Formula  Case  Theory  Remark  Anharmonicity-corrected wavenumber (Morse model) [cm⁻¹]
β-phase Si₃N₄ (0001) surface with areal densities of 6.0 NH₂/nm² and 6.0 NH/nm²  band of the N-H stretch of weakly hydrogen-bonded NH bonded to two Si (one mode per cell) at the reacting site before the step N-H* + N-HfCl3* → (N)2HfCl2* + HCl (earlier: HfCl4 binds at N-H and loses Cl as HCl), 1.5 nm² cell  r²SCAN+rVV10  such values missed their lab check in r2SCAN+rVV10; rough for a hydrogen-bonded group  3328
alpha-cristobalite SiO₂ (101) surface carrying 4.9 × 10¹⁴ single silanols/cm²  band of the O-H stretch of weakly hydrogen-bonded OH bonded to Si (one mode per cell) at the reacting site before the step O-Ru(C5H5)* + H2O → O-Ru(OH)* + CpH (earlier: RuCp2 binds at O-H and loses Cp as CpH), 1.6 nm² cell  r²SCAN+rVV10  such values missed their lab check in r2SCAN+rVV10; rough for a hydrogen-bonded group  3476